[PBEsol on rescaled r2SCAN geometries (VASP)] InP (space group #216), C substituting for In at an intrinsic stacking fault (ISF) on (111), charge +1, relative to its site in the bulk on the polar fault's lower-energy side (remark: not checked against measurements; uncertain by about 0.005 eV from the potential step across the fault): site energy (0.4 Å from the fault's middle towards the cation face, in hexagonal stacking) = 0.017 eV, site energy (3.0 Å from the fault's middle towards the anion face, in hexagonal stacking) = 0.090 eV, site energy (3.9 Å from the fault's middle towards the cation face, in cubic stacking) = -0.030 eV
[HSE06 on r2SCAN geometries (VASP)] Ge (space group #227), interstitial silver at a coherent (111) twin boundary, charge +1, relative to its lowest site in the bulk (remark: not checked against measurements): site energy (0.0 Å from the fault's middle, beside 6 Ge) = -0.226 eV
[PBEsol on rescaled r2SCAN geometries (VASP)] GaAs (space group #216), C substituting for As at the (110) antiphase boundary, after sliding sideways from the ideal structure, charge -1, relative to its site in the bulk (remark: not checked against measurements; the reference site may not be converged): site energy (1.1 Å from the fault's middle, beside 1 As and 3 Ga) = 0.075 eV, site energy (3.0 Å from the fault's middle, beside 4 Ga) = -0.074 eV
[PBEsol on rescaled r2SCAN geometries (VASP)] Si (space group Fd-3m), S on Si's site at the extrinsic stacking fault on (111), charge 0, relative to its site in the bulk (remark: not checked against measurements): site energy (1.2 Å from the fault's middle, in cubic stacking) = -0.070 eV, site energy (2.0 Å from the fault's middle, in hexagonal stacking) = 0.051 eV, site energy (5.1 Å from the fault's middle, in cubic stacking) = -0.094 eV
[PBEsol on rescaled r2SCAN geometries (VASP)] AlSb (space group #216), Cd substituting for Al at an intrinsic stacking fault (ISF) on (111), charge -1, relative to its site in the bulk on the polar fault's lower-energy side (remark: not checked against measurements; uncertain by about 0.005 eV from the potential step across the fault): site energy (0.5 Å from the fault's middle towards the cation face, in hexagonal stacking) = -0.007 eV, site energy (3.1 Å from the fault's middle towards the anion face, in hexagonal stacking) = -0.011 eV
[RPBE on rescaled r2SCAN geometries (VASP)] Al (space group #225), Rh solute atom at an Al lattice site, coherent TB on (111),, relative to its site in the bulk (remark: not checked against measurements): site energy (0.0 Å from the fault's middle, in hexagonal stacking) = 0.025 eV, site energy (2.3 Å from the fault's middle, in cubic stacking) = 0.138 eV, site energy (4.6 Å from the fault's middle, in cubic stacking) = -0.022 eV
[HSE06 on r2SCAN geometries (VASP)] SiC (space group #186), B_C at a triple Shockley stacking fault (3SSF) of type (5,3) on (0001), 4H polytype, Zhdanov numbers counted towards the Si face, charge -1, relative to its cubic site in the bulk on the polar fault's lower-energy side (remark: not checked against measurements; uncertain by about 0.01 eV from the potential step across the fault): site energy (0.9 Å from the fault's middle towards the cation face, in cubic stacking) = 0.065 eV, site energy (1.6 Å from the fault's middle towards the anion face, in cubic stacking) = 0.161 eV
[RPBE on rescaled r2SCAN geometries (VASP)] Ru (space group #225), C interstitial at the (111) ISF, relative to its lowest site in the bulk (remark: not checked against measurements): site energy (2.3 Å from the fault's middle, beside 6 Ru) = 0.926 eV, site energy (4.3 Å from the fault's middle, beside 6 Ru) = 0.091 eV
[PBEsol on rescaled r2SCAN geometries (VASP)] GaP (space group #216), Mg substituting for Ga at the (110) antiphase boundary, after sliding sideways from the ideal structure, charge -1, relative to its site in the bulk (remark: not checked against measurements; the reference site may not be converged): site energy (0.9 Å from the fault's middle, beside 3 P and 1 Ga) = 0.532 eV, site energy (2.9 Å from the fault's middle, beside 4 P) = -0.145 eV
[RPBE on rescaled r2SCAN geometries (VASP)] ScAl3 (space group #221), Si substituting for Al at the (111) antiphase boundary, with a shift of 1/2[1-10], relative to its site in the bulk (remark: not checked against measurements): site energy (1.1 Å from the fault's middle, beside 8 Al and 4 Sc) = -0.127 eV, site energy (1.1 Å from the fault's middle, beside 9 Al and 3 Sc) = -0.053 eV
[PBEsol on rescaled r2SCAN geometries (VASP)] InSb (space group #216), Ga substituting for In at an intrinsic stacking fault (ISF) on (111), charge 0, relative to its site in the bulk (remark: not checked against measurements): site energy (0.5 Å from the fault's middle towards the cation face, in hexagonal stacking) = 0.021 eV, site energy (3.3 Å from the fault's middle towards the anion face, in hexagonal stacking) = 0.019 eV, site energy (4.3 Å from the fault's middle towards the cation face, in cubic stacking) = 0.007 eV
[HSE06 on r2SCAN geometries (VASP)] AlP (space group #216), In substituting for Al at an intrinsic stacking fault (ISF) on (111), charge 0, relative to its site in the bulk (remark: not checked against measurements): site energy (0.4 Å from the fault's middle towards the cation face, in hexagonal stacking) = -0.013 eV, site energy (2.8 Å from the fault's middle towards the anion face, in hexagonal stacking) = -0.017 eV
[HSE06 on r2SCAN geometries (VASP)] BP (space group #216), Ge solute atom at an B lattice site, coherent TB on (111),, a rotation twin, charge +1, relative to its site in the bulk on the polar fault's lower-energy side (remark: not checked against measurements; uncertain by about 0.005 eV from the potential step across the fault): site energy (1.0 Å from the fault's middle towards the anion face, in hexagonal stacking) = -0.080 eV, site energy (1.6 Å from the fault's middle towards the cation face, in cubic stacking) = 0.013 eV
[r2SCAN (VASP)] AlN (space group #216), He interstitial at the (111) ISF, charge 0, relative to its lowest site in the bulk (remark: not checked against measurements): site energy (1.1 Å from the fault's middle towards the cation face, beside 3 Al and 3 N) = -0.309 eV, site energy (1.4 Å from the fault's middle towards the anion face, beside 3 Al and 3 N) = -0.317 eV, site energy (4.1 Å from the fault's middle towards the anion face, beside 4 Al) = 0.004 eV, site energy (13.5 Å from the fault's middle towards the cation face, beside 4 Al) = 0.000 eV, site energy (13.5 Å from the fault's middle towards the anion face, beside 4 N) = 0.891 eV
[HSE06 on r2SCAN geometries (VASP)] InAs (space group #216), P substituting for As at an intrinsic stacking fault (ISF) on (111), charge 0, relative to its site in the bulk (remark: not checked against measurements): site energy (0.4 Å from the fault's middle towards the anion face, in hexagonal stacking) = -0.001 eV, site energy (3.1 Å from the fault's middle towards the cation face, in hexagonal stacking) = 0.000 eV, site energy (4.0 Å from the fault's middle towards the anion face, in cubic stacking) = -0.001 eV